DFT results

Crystal; Space group; Case; Functional; Remark; Result
V_O defect in amorphous In-Ga-Zn oxide, In/Ga/Zn = 1/4/1; -; site-averaged value; HISS + transition-state theory with r²SCAN prefactors; "a learned potential made the glass; not checked against measurements; in r2SCAN it would probably ionise first at most sites; a larger cell would probably lower r2SCAN's barrier at most sites"; "log10 of the vacancy jump rate in Hz at 100 °C, lowest-barrier jump, charge state 0 -16.6; log10 of the vacancy jump rate in Hz at 250 °C, lowest-barrier jump, charge state 0 -7.8; log10 of the vacancy jump rate in Hz at 400 °C, lowest-barrier jump, charge state 0 -2.9"
non-crystalline In–Ga–Zn oxide with [In]:[Ga]:[Zn] = 5:1:6; -; "In atom (bonded to 5 O; 3.41 Å from the defect) at interstitial H (charge -1; as H on metal; nearest metals Zn at 1.6 Å, Zn at 1.9 Å, In at 2.0 Å, Zn at 2.2 Å and In at 3.4 Å)"; r2SCAN; "such values missed their lab check, which had only other elements; a learned potential made the glass; usually not the lowest form at this charge"; "quadrupole coupling constant C_Q of ¹¹⁵In 171 MHz; η (EFG) 0.31"
Ag atom inserted into amorphous Si3N4; -; average of the lowest-energy sites of the cells; PBEsol on r²SCAN geometries; "not checked against measurements; a learned potential made the glass; the guest binds to a flaw of the glass in some cells; charge or spin leaves the guest in some cells; inside a band"; transition level ε(2+/+) measured from the VBM -0.52 eV
Ti5Si3 (pentatitanium trisilicide); P63/mcm; S bound to the Si vacancy; r2SCAN; not checked against measurements; "log₁₀ cv for 50% S trapping at 100 °C (cv in vacancies per host atom) -25.6; log₁₀ cv for 50% S trapping at 400 °C (cv in vacancies per host atom) -14.8; log₁₀ cv for 50% S trapping at 800 °C (cv in vacancies per host atom) -9.7"
non-crystalline In–Ga–Zn oxide with [In]:[Ga]:[Zn] = 1:3:2; -; "Zn atom (bonded to 4 O; 3.97 Å from the defect) at interstitial H (charge -1; as H on metal; nearest metals In at 1.8 Å, In at 2.3 Å, Ga at 2.4 Å, Ga at 2.7 Å and Ga at 3.1 Å)"; r2SCAN; "such values missed their lab check; a learned potential made the glass; usually not the lowest form at this charge; includes a lasting rearrangement of the glass"; "⁶⁷Zn NQCC (C_Q) 22.0 MHz; η (EFG) 0.50"
bulk crystalline ScF3; Pm-3m; etch reaction ScF3(s) + 3 NH3(g) → Sc(NH2)3(g) + 3 HF(g); RPBE//r²SCAN+rVV10; only r2SCAN+rVV10 has a lab check's verdict; energy change of the overall reaction per etched atom 6.58 eV
baddeleyite (zirconia); -; Cd_Zr, net spin moment: 2 μB for charge +2, 1 μB for charge +1; r2SCAN; "the same atoms are lower as another defect; one charge would lose its carrier to a band; depends on the cell's size"; "generalised configuration coordinate offset ΔQ between the +2 and +1 charge states 0.60 amu^½ Å; peak atomic displacement for the +2/+1 charge-state pair 0.04 Å"
m-hafnium oxide; -; Cu_i–S_O, charge +2, spin 1/2, on the O site with 3 Hf at a mean 2.08 Å, about C1 symmetry, nucleus: S with 1 Cu at 2.25 Å and 3 Hf at 2.40 to 2.49 Å, part of the defect, 2.25 Å from the atom with the most spin; HSE06; the isotropic part lacks core polarization; "³³S A-tensor eigenvalue with the smallest absolute value -8.87 MHz; ³³S HFC tensor principal component (intermediate in magnitude) -9.13 MHz; ³³S HFC tensor principal component (largest in magnitude) 38.2 MHz"
CH3OH* + Br* → CH3O* + HBr* over Mo(321) at an Br precoverage of 6.3 per nm²; -; periodic surface cell of 1.11 square nanometres; harmonic transition-state theory on r²SCAN+rVV10//rev-vdW-DF2; the same calculation in rev-vdW-DF2 missed its lab check on clean surfaces' barriers; "log10 k_fwd (s⁻¹ per site, unit coverages) at 200 °C 4.4; log10 k_fwd (s⁻¹ per site, unit coverages) at 300 °C 5.9; log10 k_fwd (s⁻¹ per site, unit coverages) at 400 °C 6.9; log10 of the backward rate constant in site⁻¹ s⁻¹ at 300 °C and unit coverages 10.1"
one chlorine atom on suspended monolayer 1H-MoS2 with a single top-side sulfur vacancy; -; from-below landing configuration; r²SCAN+rVV10; -; "maximum magnitude of an atomic moment opposed to the main moment, PAW-sphere integrated 0.15 μB; largest on-site moment in the PAW sphere, magnitude 0.53 μB"
rutile tin dioxide; P42/mnm; Zn_Sn–Ga_Sn, charge -2, spin 1/2, about Cs symmetry, nucleus: Sn with 6 O at 2.06 to 2.07 Å, 4.82 Å from the atom with the most spin, mean of 2 alike; HSE06; the isotropic part lacks core polarization; "tin-119 hyperfine tensor eigenvalue with the smallest absolute value 6.82 MHz; principal ¹¹⁹Sn hyperfine coupling constant of intermediate magnitude 8.88 MHz; largest-magnitude ¹¹⁹Sn A-tensor principal component 8.94 MHz"
SiMe3(NHSiMe3) adsorbed on bare rutile TiO2(110); -; 0.87 intact molecules per nm²; r²SCAN+rVV10; "not checked against measurements; depends on the slab's thickness"; binding energy to the surface (negative if bound) -1.39 eV